{"formula": "B12SbP", "sg": "R3m, #160", "xc": "PBEsol", "static dielectric constant": 9}
{"formula": "sphalerite ZnTe", "experiment": "static permittivity 9.67 (sphalerite)", "xc": "PBEsol", "remark": "doubtful", "static dielectric constant": 11}
{"formula": "ordered MgTe0.75S0.25", "sg": "Cm, #8", "xc": "PBEsol", "static dielectric constant": 8}
{"formula": "Sr2ZnO3", "sg": "C2/c, #15", "xc": "r2SCAN+D3(BJ)", "static dielectric constant": 15}
{"formula": "ZnIn2Se4", "sg": "P-42m", "xc": "PBEsol", "remark": "doubtful", "static dielectric constant": 12}
{"formula": "In2TaNbO8", "sg": "P2", "xc": "PBEsol", "static dielectric constant": 19}
{"formula": "CsRbV2N4", "sg": "F-43m, #216", "xc": "PBEsol", "remark": "doubtful", "static dielectric constant": 63}
{"formula": "K3NaAg2SbBi", "sg": "Pm", "xc": "PBEsol", "remark": "doubtful", "static dielectric constant": 15}
{"formula": "ScNbO4", "sg": "I41/a, #88", "xc": "PBEsol", "static dielectric constant": 39}
{"formula": "Na2LiCoH6", "sg": "Fm-3m, #225", "xc": "PBEsol", "static dielectric constant": 11}
{"formula": "BeZn3TeS3", "sg": "R3m, #160", "xc": "PBEsol", "static dielectric constant": 10}
{"formula": "Al2B2P3Sb", "sg": "R3m, #160", "xc": "PBEsol", "remark": "doubtful", "static dielectric constant": 11}